Task: estimate the HSE06 on r²SCAN geometries result for an O atom (bonded to 2 Ga and 1 Zn; 3.24 Å from the defect) at an O vacancy holding one H (charge +1; as H on metal; the missing O was bonded to 1 In, 1 Ga and 2 Zn; nearest metals Ga at 1.9 Å, In at 2.3 Å, Zn at 2.6 Å, Zn at 3.1 Å and In at 3.6 Å) in am-InGaZnO₄ (remark: such values missed their lab check; a learned potential made the glass; includes a lasting rearrangement of the glass).
Answer: oxygen-17 quadrupolar coupling C_Q 5.99 MHz